* trigonal PbSiGe2 (P3m1, No. 156): MACE-MPA-0 (machine-learned potential) (remark: without LO-TO splitting) highest Γ-point phonon frequency 316 cm⁻¹